DFT results

When Sc2VAl3 in R-3m is calculated with DFT-r2SCAN, the permittivity at 633 nm (ε1) is 4.6 and the permittivity at 633 nm (ε2) is 23. We ran DFT-r2SCAN on U2Co3Ge in P63/mmc and found that its permittivity at 633 nm (ε1) is 1.2 and its permittivity at 633 nm (ε2) is 38. When La2Ir3AuSi4 in P-4m2 is calculated with DFT-r2SCAN, the permittivity at 633 nm (ε1) is -3.3 and the permittivity at 633 nm (ε2) is 11. When ordered BaPt3In0.5Al0.5 in R-3m is calculated with DFT-r2SCAN, the permittivity at 633 nm (ε1) is -1.8 and the permittivity at 633 nm (ε2) is 19. When MgZn4Al in F-43m is calculated with DFT-r2SCAN, the permittivity at 633 nm (ε1) is -43 and the permittivity at 633 nm (ε2) is 20. When BaPt6B4 in P-3m1 is calculated with DFT-r2SCAN, the permittivity at 633 nm (ε1) is 2.2 and the permittivity at 633 nm (ε2) is 21. We ran DFT-r2SCAN on NbPt6Sn in P4/mmm and found that its permittivity at 633 nm (ε1) is 11 and its permittivity at 633 nm (ε2) is 31. When LaRhAuSn2 in P4/nmm is calculated with DFT-r2SCAN, the permittivity at 633 nm (ε1) is -1.8 and the permittivity at 633 nm (ε2) is 13. We ran DFT-r2SCAN on Mg4Au in I4/m and found that its permittivity at 633 nm (ε1) is -26 and its permittivity at 633 nm (ε2) is 19. When Ca4Rh in Cmce is calculated with r2SCAN+rVV10, the permittivity at 633 nm (ε1) is -6.1 and the permittivity at 633 nm (ε2) is 6.1. We ran DFT-r2SCAN on Rh2WIn in P4/mmm and found that its permittivity at 633 nm (ε1) is -3.5 and its permittivity at 633 nm (ε2) is 26. When Sc2MgNi3 in P4/mmm is calculated with DFT-r2SCAN, the permittivity at 633 nm (ε1) is -2.6 and the permittivity at 633 nm (ε2) is 8.9. We ran DFT-r2SCAN on Y2ReC2 in Pnma and found that its permittivity at 633 nm (ε1) is 5.6 and its permittivity at 633 nm (ε2) is 13. When CaCu3Sn2 in C2/m is calculated with DFT-r2SCAN, the permittivity at 633 nm (ε1) is -2.6 and the permittivity at 633 nm (ε2) is 13. We ran r2SCAN+rVV10 on SrLa2YSe4 in P2/m and found that its permittivity at 633 nm (ε1) is -0.57 and its permittivity at 633 nm (ε2) is 3.0. When YHf2Rh2 in I4/mmm is calculated with DFT-r2SCAN, the permittivity at 633 nm (ε1) is 1.2 and the permittivity at 633 nm (ε2) is 19. When Sr2RhCu6Zn in C2/m is calculated with DFT-r2SCAN, the permittivity at 633 nm (ε1) is -5.5 and the permittivity at 633 nm (ε2) is 18. When Ni4Cu2Si7 in C2/m is calculated with DFT-r2SCAN, the permittivity at 633 nm (ε1) is 5.2 and the permittivity at 633 nm (ε2) is 16. When TmSb in Fm-3m is calculated with r2SCAN+rVV10, the permittivity at 633 nm (ε1) is 8.6 and the permittivity at 633 nm (ε2) is 12. We ran r2SCAN+rVV10 on ThTe2Cl2 in C2/m and found that its permittivity at 633 nm (ε1) is 1.1 and its permittivity at 633 nm (ε2) is 3.4. When BaPd2Sn in Pmmn is calculated with DFT-r2SCAN, the permittivity at 633 nm (ε1) is -3.7 and the permittivity at 633 nm (ε2) is 14. We ran DFT-r2SCAN on YNi4CuSn2 in R-3m and found that its permittivity at 633 nm (ε1) is -5.3 and its permittivity at 633 nm (ε2) is 15. When MnB4 in Immm is calculated with DFT-r2SCAN, the permittivity at 633 nm (ε1) is 15 and the permittivity at 633 nm (ε2) is 8.5. We ran DFT-r2SCAN on LaIrGeSi2 in I4mm and found that its permittivity at 633 nm (ε1) is 0.36 and its permittivity at 633 nm (ε2) is 22.